Relaxed structures from a DFT study of Ge at the coincidence interface of Rh(111) with Ti-terminated TiN(111)

They can include metastable forms and reference structures, such as a clean host or a free molecule. Learned potentials proposed many of the starting structures, and made any amorphous part.

A periodic cell (GeN39Rh95Ti52), relaxed in r2SCAN with the first 42 atoms held:
187
Lattice="10.7495 0 0 -5.3747 9.3093 0 5.3747 -3.1031 22.6404" pbc="T T T"
N -0.007 6.211 18.443
N 8.236 -2.382 18.465
N 11.131 -1.672 18.489
N 14.062 -0.972 18.465
N 6.213 -0.243 18.474
N 9.096 0.505 18.489
N 11.999 1.18 18.489
N 4.157 1.887 18.52
N 7.029 2.67 18.52
N 9.928 3.368 18.465
N 2.043 4.051 18.474
N 4.915 4.766 18.52
N 7.847 5.515 18.474
Ti 10.742 0.004 19.644
Ti 12.8 -2.107 19.669
Ti 4.987 -1.451 19.657
Ti 7.885 -0.723 19.669
Ti 2.906 0.68 19.663
Ti 5.868 1.402 19.665
Ti 8.7 2.19 19.663
Ti 11.541 2.843 19.669
Ti 3.639 3.527 19.665
Ti 6.594 4.395 19.665
Ti 9.505 5.058 19.657
Ti 1.61 5.716 19.657
Ti 4.495 6.453 19.663
Rh 3.951 -0.752 21.787
Rh 6.628 -0.761 21.791
Rh 9.431 -0.79 21.755
Rh 12.085 -0.733 21.755
Rh 8.003 1.464 21.804
Rh 10.709 1.537 21.755
Rh 2.626 1.647 21.804
Rh 9.418 3.81 21.787
Rh 1.387 3.95 21.791
Rh 8.087 6.134 21.791
Rh -0.007 6.211 21.763
Rh 5.473 6.212 21.804
Rh 2.733 6.264 21.787
Rh 5.28 1.582 21.918
Rh 6.732 3.795 21.918
Rh 4.089 3.946 21.918
Rh -0.03 1.542 1.421
Rh 8.062 1.536 1.406
Rh 2.66 1.559 1.406
Rh 5.387 1.556 1.407
Rh -1.395 3.875 1.444
Rh 1.3 3.859 1.441
Rh 4.015 3.867 1.403
Rh 6.701 3.902 1.403
Rh 2.707 6.179 1.445
Rh 5.382 6.226 1.409
Rh -2.696 6.257 1.436
Rh 1.38 8.515 1.436
Rh 4.047 8.523 1.422
Rh -4.037 8.564 1.423
Rh -1.336 8.577 1.442
Rh -0.005 6.216 1.481
Rh 1.334 0.788 3.613
Rh 4.03 0.795 3.607
Rh 6.714 0.78 3.608
Rh 9.393 0.774 3.614
Rh -0.027 3.1 3.617
Rh 2.67 3.109 3.596
Rh 5.367 3.106 3.604
Rh 8.045 3.108 3.601
Rh -1.364 5.438 3.623
Rh 1.337 5.424 3.623
Rh 4.035 5.424 3.614
Rh 6.709 5.438 3.612
Rh -2.692 7.781 3.619
Rh 0.001 7.762 3.613
Rh 2.694 7.752 3.621
Rh 5.376 7.763 3.615
Rh 2.682 0.006 5.803
Rh 5.382 0.013 5.792
Rh 8.07 0.008 5.803
Rh 10.743 0.008 5.815
Rh 1.331 2.323 5.797
Rh 4.023 2.327 5.793
Rh 6.707 2.333 5.807
Rh 9.39 2.337 5.804
Rh 2.673 4.638 5.791
Rh -0.018 4.651 5.797
Rh 5.357 4.658 5.803
Rh 8.04 4.666 5.794
Rh -1.349 6.997 5.788
Rh 1.342 6.982 5.787
Rh 4.022 6.981 5.81
Rh 6.702 6.995 5.806
Rh -0.005 6.216 7.937
Rh 6.759 -0.775 7.973
Rh 9.41 -0.785 8.014
Rh 12.101 -0.755 8.013
Rh 4.066 -0.746 7.977
Rh 2.696 1.553 8.002
Ge 5.399 1.567 7.99
Rh 8.05 1.568 8.013
Rh 10.727 1.558 8.013
Rh 1.324 3.844 7.971
Rh 4.02 3.862 7.992
Rh 6.688 3.901 7.994
Rh 9.352 3.904 7.978
Rh 2.681 6.166 7.981
Rh 5.357 6.192 8.012
Rh 8.035 6.244 7.975
Rh 1.281 5.375 10.137
Rh -1.365 5.525 10.138
Rh 0.084 7.741 10.149
Rh -0.108 3.106 10.247
Rh 6.799 0.747 10.296
Rh 9.409 0.739 10.307
Rh 1.312 0.803 10.307
Rh 4.118 0.782 10.262
Rh 2.64 3.055 10.271
Rh 5.374 3.11 10.311
Rh 8.025 3.183 10.274
Rh 3.984 5.373 10.272
Rh 6.699 5.509 10.278
Rh 2.744 7.671 10.255
Rh 5.408 7.784 10.296
Rh -2.64 7.86 10.258
Ti 4.869 -1.395 12.397
Ti 7.828 -0.667 12.394
Ti 10.741 0.004 12.413
Ti 2.853 0.729 12.384
Ti 5.744 1.464 12.403
Ti 8.684 2.117 12.391
Ti 0.864 2.867 12.391
Ti 3.75 3.605 12.409
Ti 6.604 4.264 12.406
Ti 9.512 4.926 12.391
Ti 1.719 5.793 12.394
Ti 4.568 6.476 12.39
Ti 7.41 7.13 12.394
N 0.443 4.553 13.537
N -1.671 6.649 13.539
N 1.204 7.433 13.539
N 9.486 -1.169 13.568
N 12.39 -0.495 13.567
N 4.523 0.251 13.584
N 7.422 0.982 13.595
N 10.354 1.682 13.567
N 2.499 2.391 13.589
N 5.367 3.11 13.619
N 8.261 3.803 13.585
N 3.316 5.27 13.585
N 6.181 5.952 13.595
Ti -0.01 6.211 14.743
Ti 11.144 -1.672 14.792
Ti 3.289 -0.96 14.776
Ti 6.188 -0.225 14.772
Ti 9.09 0.496 14.793
Ti 11.993 1.192 14.79
Ti 4.132 1.906 14.786
Ti 7.022 2.64 14.789
Ti 9.928 3.344 14.773
Ti 2.068 4.066 14.773
Ti 4.944 4.777 14.789
Ti 7.846 5.486 14.774
Ti 2.883 6.941 14.774
N 12.802 -2.153 16.025
N 4.951 -1.43 16.014
N 7.843 -0.7 16.024
N 10.743 0.005 16.029
N 2.891 0.71 16.034
N 5.783 1.44 16.046
N 8.682 2.163 16.034
N 11.58 2.868 16.024
N 3.714 3.582 16.045
N 6.604 4.303 16.046
N 9.505 5.017 16.014
N 1.645 5.737 16.013
N 4.529 6.452 16.034
Ti 6.602 -1.899 17.272
Ti 9.491 -1.181 17.267
Ti 12.395 -0.486 17.266
Ti 4.547 0.236 17.286
Ti 7.445 0.97 17.285
Ti 10.341 1.682 17.267
Ti 2.477 2.378 17.284
Ti 5.368 3.108 17.316
Ti 8.265 3.834 17.286
Ti 0.415 4.543 17.272
Ti 3.29 5.254 17.287
Ti 6.182 5.976 17.284
Ti 9.086 6.679 17.273

A periodic cell (GeN39Rh95Ti52), relaxed in r2SCAN with the first 42 atoms held:
187
Lattice="10.7495 0 0 -5.3747 9.3093 0 5.3747 -3.1031 22.6404" pbc="T T T"
N -0.007 6.211 18.443
N 8.236 -2.382 18.465
N 11.131 -1.672 18.489
N 14.062 -0.972 18.465
N 6.213 -0.243 18.474
N 9.096 0.505 18.489
N 11.999 1.18 18.489
N 4.157 1.887 18.52
N 7.029 2.67 18.52
N 9.928 3.368 18.465
N 2.043 4.051 18.474
N 4.915 4.766 18.52
N 7.847 5.515 18.474
Ti 10.742 0.004 19.644
Ti 12.8 -2.107 19.669
Ti 4.987 -1.451 19.657
Ti 7.885 -0.723 19.669
Ti 2.906 0.68 19.663
Ti 5.868 1.402 19.665
Ti 8.7 2.19 19.663
Ti 11.541 2.843 19.669
Ti 3.639 3.527 19.665
Ti 6.594 4.395 19.665
Ti 9.505 5.058 19.657
Ti 1.61 5.716 19.657
Ti 4.495 6.453 19.663
Rh 3.951 -0.752 21.787
Rh 6.628 -0.761 21.791
Rh 9.431 -0.79 21.755
Rh 12.085 -0.733 21.755
Rh 8.003 1.464 21.804
Rh 10.709 1.537 21.755
Rh 2.626 1.647 21.804
Rh 9.418 3.81 21.787
Rh 1.387 3.95 21.791
Rh 8.087 6.134 21.791
Rh -0.007 6.211 21.763
Rh 5.473 6.212 21.804
Rh 2.733 6.264 21.787
Rh 5.28 1.582 21.918
Rh 6.732 3.795 21.918
Rh 4.089 3.946 21.918
Rh -0.027 1.54 1.419
Rh 8.066 1.533 1.407
Rh 2.665 1.559 1.411
Rh 5.391 1.552 1.403
Rh -1.384 3.876 1.448
Rh 1.301 3.859 1.436
Rh 4.016 3.865 1.402
Rh 6.704 3.897 1.408
Rh 2.708 6.176 1.445
Rh 5.384 6.225 1.409
Rh -2.689 6.258 1.44
Rh 1.381 8.513 1.438
Rh 4.05 8.52 1.422
Rh -4.032 8.564 1.42
Rh -1.329 8.574 1.443
Rh -0.001 6.211 1.48
Rh 1.339 0.786 3.608
Rh 4.033 0.794 3.61
Rh 6.718 0.777 3.611
Rh 9.4 0.771 3.614
Rh -0.026 3.101 3.606
Rh 2.685 3.102 3.608
Rh 5.378 3.11 3.591
Rh 8.043 3.102 3.611
Rh -1.357 5.437 3.625
Rh 1.346 5.42 3.627
Rh 4.04 5.421 3.614
Rh 6.715 5.438 3.61
Rh 2.7 7.748 3.62
Rh -2.687 7.771 3.609
Rh 0.007 7.769 3.627
Rh 5.381 7.761 3.614
Rh 2.689 0.009 5.799
Rh 5.392 0.009 5.799
Rh 8.077 0.008 5.806
Rh 10.747 0.001 5.809
Rh 1.336 2.314 5.793
Rh 4.031 2.318 5.802
Rh 6.718 2.34 5.797
Rh 9.4 2.336 5.798
Rh -0.013 4.644 5.787
Rh 2.684 4.635 5.798
Rh 5.368 4.651 5.8
Rh 8.045 4.669 5.803
Rh -1.352 6.996 5.79
Rh 1.353 6.978 5.795
Rh 4.035 6.977 5.81
Rh 6.711 6.995 5.801
Rh 0.005 6.204 7.94
Rh 4.078 -0.754 7.98
Rh 6.761 -0.772 7.976
Rh 9.419 -0.796 8.012
Rh 12.107 -0.745 8.014
Ge 2.704 1.528 8.015
Rh 5.415 1.556 7.998
Rh 8.057 1.571 8.008
Rh 10.712 1.555 8.009
Rh 1.325 3.838 7.969
Rh 4.027 3.842 7.989
Rh 6.693 3.89 7.993
Rh 9.368 3.9 7.977
Rh 2.691 6.152 7.985
Rh 5.365 6.186 8.011
Rh 8.041 6.248 7.972
Rh 1.292 5.361 10.149
Rh -1.354 5.517 10.134
Rh 0.099 7.725 10.151
Rh 2.748 7.665 10.247
Rh 9.407 0.732 10.302
Rh 1.304 0.786 10.316
Rh 4.138 0.757 10.296
Rh 6.802 0.754 10.278
Rh 2.647 3.026 10.271
Rh -0.095 3.099 10.256
Rh 5.377 3.098 10.3
Rh 8.036 3.176 10.258
Rh 3.987 5.356 10.275
Rh 6.708 5.502 10.263
Rh 5.406 7.771 10.304
Rh -2.63 7.853 10.263
Ti 4.865 -1.389 12.394
Ti 7.827 -0.671 12.395
Ti 10.744 0.007 12.412
Ti 2.847 0.739 12.393
Ti 5.748 1.457 12.408
Ti 8.68 2.115 12.386
Ti 0.862 2.866 12.403
Ti 3.748 3.606 12.402
Ti 6.601 4.261 12.398
Ti 9.511 4.926 12.39
Ti 1.714 5.797 12.396
Ti 4.565 6.477 12.389
Ti 7.407 7.131 12.395
N 0.441 4.554 13.539
N -1.672 6.65 13.537
N 1.201 7.434 13.541
N 9.485 -1.17 13.567
N 12.388 -0.495 13.572
N 4.521 0.253 13.588
N 7.422 0.98 13.594
N 10.351 1.683 13.569
N 2.497 2.395 13.597
N 5.363 3.108 13.615
N 8.26 3.803 13.581
N 3.313 5.271 13.584
N 6.179 5.951 13.591
Ti -0.012 6.212 14.743
Ti 11.142 -1.672 14.791
Ti 3.288 -0.959 14.776
Ti 6.188 -0.226 14.776
Ti 9.088 0.496 14.789
Ti 11.993 1.191 14.792
Ti 4.13 1.91 14.787
Ti 7.022 2.64 14.785
Ti 9.925 3.345 14.774
Ti 2.067 4.068 14.772
Ti 4.944 4.777 14.786
Ti 7.842 5.484 14.771
Ti 2.882 6.942 14.775
N 12.801 -2.153 16.024
N 4.95 -1.43 16.015
N 7.843 -0.7 16.025
N 10.741 0.005 16.029
N 2.891 0.711 16.035
N 5.783 1.44 16.045
N 8.681 2.163 16.034
N 11.579 2.869 16.025
N 3.714 3.583 16.046
N 6.603 4.303 16.044
N 9.503 5.017 16.013
N 1.644 5.739 16.014
N 4.528 6.451 16.034
Ti 6.601 -1.899 17.273
Ti 9.491 -1.181 17.267
Ti 12.395 -0.486 17.267
Ti 4.547 0.236 17.288
Ti 7.445 0.97 17.285
Ti 10.339 1.682 17.267
Ti 2.476 2.378 17.284
Ti 5.368 3.108 17.316
Ti 8.264 3.834 17.285
Ti 0.415 4.543 17.273
Ti 3.29 5.254 17.287
Ti 6.181 5.976 17.283
Ti 9.086 6.679 17.272

A periodic cell (GeN39Rh95Ti52), relaxed in r2SCAN with the first 42 atoms held:
187
Lattice="10.7495 0 0 -5.3747 9.3093 0 5.3747 -3.1031 22.6404" pbc="T T T"
N -0.007 6.211 18.443
N 8.236 -2.382 18.465
N 11.131 -1.672 18.489
N 14.062 -0.972 18.465
N 6.213 -0.243 18.474
N 9.096 0.505 18.489
N 11.999 1.18 18.489
N 4.157 1.887 18.52
N 7.029 2.67 18.52
N 9.928 3.368 18.465
N 2.043 4.051 18.474
N 4.915 4.766 18.52
N 7.847 5.515 18.474
Ti 10.742 0.004 19.644
Ti 12.8 -2.107 19.669
Ti 4.987 -1.451 19.657
Ti 7.885 -0.723 19.669
Ti 2.906 0.68 19.663
Ti 5.868 1.402 19.665
Ti 8.7 2.19 19.663
Ti 11.541 2.843 19.669
Ti 3.639 3.527 19.665
Ti 6.594 4.395 19.665
Ti 9.505 5.058 19.657
Ti 1.61 5.716 19.657
Ti 4.495 6.453 19.663
Rh 3.951 -0.752 21.787
Rh 6.628 -0.761 21.791
Rh 9.431 -0.79 21.755
Rh 12.085 -0.733 21.755
Rh 8.003 1.464 21.804
Rh 10.709 1.537 21.755
Rh 2.626 1.647 21.804
Rh 9.418 3.81 21.787
Rh 1.387 3.95 21.791
Rh 8.087 6.134 21.791
Rh -0.007 6.211 21.763
Rh 5.473 6.212 21.804
Rh 2.733 6.264 21.787
Rh 5.28 1.582 21.918
Rh 6.732 3.795 21.918
Rh 4.089 3.946 21.918
Rh -0.027 1.541 1.419
Rh 8.066 1.534 1.405
Rh 2.663 1.554 1.413
Rh 5.393 1.55 1.409
Rh -1.388 3.874 1.444
Rh 1.298 3.858 1.438
Rh 4.017 3.865 1.409
Rh 6.708 3.898 1.404
Rh 2.707 6.175 1.443
Rh 5.386 6.222 1.407
Rh -2.691 6.252 1.437
Rh 1.38 8.511 1.436
Rh 4.05 8.519 1.423
Rh -4.033 8.559 1.421
Rh -1.331 8.57 1.445
Rh -0.004 6.207 1.48
Rh 1.343 0.784 3.602
Rh 4.033 0.787 3.613
Rh 6.713 0.775 3.599
Rh 9.401 0.765 3.606
Rh -0.018 3.093 3.618
Rh 2.683 3.098 3.61
Rh 5.372 3.1 3.605
Rh 8.046 3.096 3.612
Rh -1.357 5.432 3.625
Rh 1.346 5.418 3.626
Rh 4.04 5.411 3.602
Rh 6.714 5.432 3.612
Rh 2.702 7.745 3.616
Rh -2.689 7.773 3.62
Rh 0.009 7.763 3.627
Rh 5.379 7.756 3.612
Rh 2.688 -0.001 5.802
Rh 5.394 0.005 5.797
Rh 8.074 0.002 5.79
Rh 10.742 -0.004 5.804
Rh 1.339 2.301 5.8
Rh 4.032 2.313 5.808
Rh 6.715 2.328 5.796
Rh 9.4 2.326 5.801
Rh -0.006 4.641 5.792
Rh 2.688 4.63 5.793
Rh 5.359 4.65 5.801
Rh 8.042 4.659 5.799
Rh -1.346 6.992 5.795
Rh 1.357 6.974 5.792
Rh 4.031 6.978 5.809
Rh 6.705 6.987 5.803
Rh 0.007 6.198 7.938
Rh 4.081 -0.761 7.981
Rh 6.784 -0.78 7.974
Ge 9.429 -0.799 8.029
Rh 12.105 -0.77 8.014
Rh 2.703 1.531 8.005
Rh 10.728 1.544 8.009
Rh 5.403 1.552 7.995
Rh 8.049 1.581 8.007
Rh 1.33 3.828 7.974
Rh 4.029 3.845 7.995
Rh 6.697 3.885 7.997
Rh 9.37 3.893 7.977
Rh 2.682 6.134 7.981
Rh 5.364 6.183 8.011
Rh 8.041 6.234 7.971
Rh -1.353 5.5 10.127
Rh 0.098 7.711 10.148
Rh 1.287 5.348 10.15
Rh 4.121 0.747 10.262
Rh 6.798 0.74 10.274
Rh 9.401 0.734 10.309
Rh 1.308 0.777 10.307
Rh 2.641 3.033 10.261
Rh -0.104 3.092 10.254
Rh 5.38 3.093 10.288
Rh 8.035 3.167 10.268
Rh 3.998 5.358 10.275
Rh 6.72 5.491 10.27
Rh 2.745 7.648 10.273
Rh -2.623 7.83 10.253
Rh 5.435 7.757 10.339
Ti 4.865 -1.386 12.39
Ti 7.83 -0.665 12.401
Ti 10.739 0.003 12.422
Ti 2.849 0.736 12.383
Ti 5.749 1.461 12.399
Ti 8.688 2.115 12.389
Ti 0.864 2.87 12.394
Ti 3.749 3.606 12.398
Ti 6.602 4.264 12.4
Ti 9.51 4.931 12.391
Ti 1.712 5.8 12.398
Ti 4.555 6.474 12.404
Ti 7.401 7.134 12.398
N 0.44 4.555 13.537
N -1.673 6.653 13.535
N 1.2 7.438 13.541
N 9.483 -1.168 13.576
N 12.387 -0.492 13.57
N 4.52 0.257 13.584
N 7.422 0.984 13.594
N 10.354 1.685 13.569
N 2.498 2.395 13.591
N 5.365 3.109 13.613
N 8.261 3.806 13.581
N 3.311 5.269 13.586
N 6.178 5.952 13.592
Ti -0.013 6.214 14.743
Ti 11.143 -1.671 14.793
Ti 3.289 -0.958 14.772
Ti 6.185 -0.224 14.773
Ti 9.088 0.498 14.793
Ti 11.994 1.194 14.791
Ti 4.132 1.911 14.783
Ti 7.022 2.641 14.784
Ti 9.927 3.347 14.773
Ti 2.067 4.069 14.77
Ti 4.943 4.777 14.787
Ti 7.841 5.486 14.772
Ti 2.88 6.943 14.778
N 12.802 -2.151 16.024
N 4.95 -1.428 16.014
N 7.842 -0.699 16.026
N 10.742 0.007 16.031
N 2.891 0.712 16.034
N 5.782 1.442 16.045
N 8.681 2.164 16.034
N 11.58 2.87 16.024
N 3.713 3.583 16.045
N 6.603 4.303 16.045
N 9.504 5.018 16.013
N 1.642 5.738 16.014
N 4.527 6.451 16.036
Ti 6.601 -1.899 17.273
Ti 9.491 -1.18 17.267
Ti 12.395 -0.486 17.267
Ti 4.546 0.237 17.286
Ti 7.444 0.971 17.285
Ti 10.34 1.683 17.268
Ti 2.476 2.379 17.283
Ti 5.368 3.108 17.315
Ti 8.265 3.835 17.285
Ti 0.414 4.543 17.273
Ti 3.29 5.254 17.287
Ti 6.181 5.976 17.284
Ti 9.085 6.68 17.272

A periodic cell (GeN39Rh95Ti52), relaxed in r2SCAN with the first 42 atoms held:
187
Lattice="10.7495 0 0 -5.3747 9.3093 0 5.3747 -3.1031 22.6404" pbc="T T T"
N -0.007 6.211 18.443
N 8.236 -2.382 18.465
N 11.131 -1.672 18.489
N 14.062 -0.972 18.465
N 6.213 -0.243 18.474
N 9.096 0.505 18.489
N 11.999 1.18 18.489
N 4.157 1.887 18.52
N 7.029 2.67 18.52
N 9.928 3.368 18.465
N 2.043 4.051 18.474
N 4.915 4.766 18.52
N 7.847 5.515 18.474
Ti 10.742 0.004 19.644
Ti 12.8 -2.107 19.669
Ti 4.987 -1.451 19.657
Ti 7.885 -0.723 19.669
Ti 2.906 0.68 19.663
Ti 5.868 1.402 19.665
Ti 8.7 2.19 19.663
Ti 11.541 2.843 19.669
Ti 3.639 3.527 19.665
Ti 6.594 4.395 19.665
Ti 9.505 5.058 19.657
Ti 1.61 5.716 19.657
Ti 4.495 6.453 19.663
Rh 3.951 -0.752 21.787
Rh 6.628 -0.761 21.791
Rh 9.431 -0.79 21.755
Rh 12.085 -0.733 21.755
Rh 8.003 1.464 21.804
Rh 10.709 1.537 21.755
Rh 2.626 1.647 21.804
Rh 9.418 3.81 21.787
Rh 1.387 3.95 21.791
Rh 8.087 6.134 21.791
Rh -0.007 6.211 21.763
Rh 5.473 6.212 21.804
Rh 2.733 6.264 21.787
Rh 5.28 1.582 21.918
Rh 6.732 3.795 21.918
Rh 4.089 3.946 21.918
Rh -0.033 1.544 1.42
Rh 8.059 1.535 1.408
Rh 2.661 1.56 1.408
Rh 5.385 1.555 1.405
Rh -1.393 3.875 1.443
Rh 1.295 3.86 1.44
Rh 4.013 3.864 1.404
Rh 6.702 3.897 1.405
Rh 2.703 6.177 1.443
Rh 5.377 6.223 1.413
Rh -2.692 6.254 1.439
Rh 1.375 8.515 1.438
Rh 4.043 8.524 1.423
Rh -4.038 8.567 1.423
Rh -1.334 8.577 1.444
Rh -0.007 6.212 1.479
Rh 1.33 0.78 3.602
Rh 4.025 0.795 3.614
Rh 6.712 0.777 3.612
Rh 9.393 0.774 3.615
Rh -0.026 3.101 3.618
Rh 2.675 3.106 3.609
Rh 5.365 3.107 3.606
Rh 8.039 3.102 3.616
Rh -1.373 5.44 3.613
Rh 1.336 5.421 3.621
Rh 4.041 5.428 3.599
Rh 6.708 5.44 3.61
Rh 2.691 7.749 3.621
Rh -2.695 7.781 3.616
Rh -0.001 7.767 3.627
Rh 5.373 7.765 3.615
Rh 2.673 0.008 5.803
Rh 5.377 0.008 5.801
Rh 8.068 0.007 5.809
Rh 10.742 0.008 5.811
Rh 1.331 2.324 5.804
Rh 4.025 2.323 5.803
Rh 6.711 2.34 5.809
Rh 9.39 2.333 5.809
Rh 2.678 4.644 5.788
Rh -0.019 4.651 5.794
Rh 5.354 4.662 5.797
Rh 8.036 4.672 5.796
Rh -1.364 6.99 5.786
Rh 1.341 6.982 5.79
Rh 4.023 6.979 5.801
Rh 6.694 6.998 5.807
Ge 1.318 3.815 7.946
Rh -0.031 6.221 7.932
Rh 4.059 -0.758 7.982
Rh 6.745 -0.775 7.977
Rh 9.401 -0.798 8.015
Rh 12.088 -0.751 8.011
Rh 2.708 1.535 8.008
Rh 5.384 1.562 8
Rh 8.046 1.569 8.011
Rh 10.722 1.563 8.021
Rh 4.025 3.849 7.995
Rh 6.68 3.896 7.997
Rh 9.342 3.904 7.988
Rh 2.669 6.159 7.97
Rh 5.341 6.188 8.004
Rh 8.021 6.24 7.972
Rh 1.251 5.312 10.107
Rh -1.387 5.505 10.154
Rh 0.076 7.713 10.15
Rh -2.653 7.844 10.246
Rh 6.769 0.744 10.262
Rh 9.377 0.721 10.306
Rh 1.293 0.796 10.314
Rh 4.104 0.753 10.274
Rh 2.622 3.046 10.285
Rh 5.353 3.097 10.303
Rh 10.595 3.08 10.293
Rh 7.997 3.164 10.269
Rh 3.951 5.355 10.271
Rh 6.675 5.496 10.263
Rh 2.717 7.652 10.258
Rh 5.386 7.775 10.294
Ti 4.872 -1.389 12.395
Ti 7.832 -0.669 12.394
Ti 10.743 0.005 12.414
Ti 2.853 0.732 12.391
Ti 5.752 1.461 12.404
Ti 8.69 2.119 12.389
Ti 0.868 2.872 12.402
Ti 3.75 3.597 12.405
Ti 6.607 4.261 12.404
Ti 9.519 4.933 12.404
Ti 1.725 5.799 12.375
Ti 4.571 6.472 12.383
Ti 7.411 7.127 12.392
N 0.449 4.557 13.539
N -1.668 6.653 13.539
N 1.207 7.432 13.536
N 9.488 -1.172 13.566
N 12.391 -0.497 13.568
N 4.524 0.255 13.586
N 7.426 0.982 13.591
N 10.357 1.682 13.57
N 2.501 2.39 13.597
N 5.37 3.107 13.617
N 8.266 3.805 13.584
N 3.314 5.268 13.578
N 6.183 5.949 13.591
Ti -0.004 6.213 14.743
Ti 11.145 -1.674 14.788
Ti 3.291 -0.961 14.774
Ti 6.191 -0.225 14.772
Ti 9.09 0.496 14.793
Ti 11.995 1.189 14.795
Ti 4.136 1.909 14.789
Ti 7.027 2.64 14.786
Ti 9.931 3.344 14.776
Ti 2.07 4.068 14.771
Ti 4.946 4.777 14.784
Ti 7.846 5.485 14.774
Ti 2.886 6.94 14.771
N 12.803 -2.152 16.024
N 4.953 -1.429 16.013
N 7.845 -0.702 16.024
N 10.743 0.004 16.029
N 2.893 0.71 16.035
N 5.785 1.44 16.045
N 8.684 2.162 16.034
N 11.582 2.869 16.025
N 3.716 3.582 16.045
N 6.605 4.303 16.045
N 9.507 5.018 16.014
N 1.646 5.738 16.012
N 4.53 6.451 16.033
Ti 6.603 -1.898 17.271
Ti 9.492 -1.181 17.265
Ti 12.395 -0.487 17.267
Ti 4.548 0.236 17.286
Ti 7.446 0.97 17.285
Ti 10.341 1.682 17.268
Ti 2.477 2.378 17.285
Ti 5.369 3.108 17.315
Ti 8.265 3.834 17.286
Ti 0.415 4.542 17.273
Ti 3.291 5.254 17.285
Ti 6.182 5.976 17.283
Ti 9.087 6.679 17.273
